Computed values

Formula; Case; Functional; Remark; Thermochemical threshold energy at 0 K [eV]
the gas-phase ion-pair formation e⁻ + Mo(vtms)(CO)5 → Mo(CO)5⁻ + SiMe3(vinyl)⁺ + e⁻; vtms: vinyltrimethylsilane; r2SCAN-D4//ωB97X-D3(BJ); not checked against measurements; 7.87
the gas-phase dissociative electron attachment e⁻ + Sb(NEtMe)2(OH) → Sb(NEtMe)2 + OH⁻; -; PBE0-D3(BJ)//ωB97X-D3(BJ); not checked against measurements; 1.95
the gas-phase ion-pair formation e⁻ + VCp(OH) → V(OH)⁺ + Cp⁻ + e⁻; -; PBE0-D3(BJ)//ωB97X-D3(BJ); not checked against measurements; 9.63
gas-phase dissociative ionization e⁻ + LaCl2(OEt) → LaCl2 + OEt⁺ (rearranged) + 2 e⁻; -; B2GP-PLYP-D3(BJ)//ωB97X-D3(BJ); not checked against measurements; 11.25